First-principles data

| Compound | System | Theory | Remark | Hf-177 isotropic HFCC [MHz] | Axial part (A∥ − A_iso)/2 of the ¹⁷⁷Hf hyperfine tensor [MHz] |
|---|---|---|---|---|---|
| m-HfO2 | complex of a substitutional In impurity at the Hf site and H at an interstitial site, charge -1, spin 1/2, about C1 symmetry, nucleus: Hf with 7 O at 2.07 to 2.25 Å, 3.2 Å from the atom with the most spin | r2SCAN on HSE06 geometries | hardly checked against measurements for such a metal; this charge is never the stable one; the orbital term is left out, and may be large; the isotropic part lacks core polarization | -24.8 | 4.99 |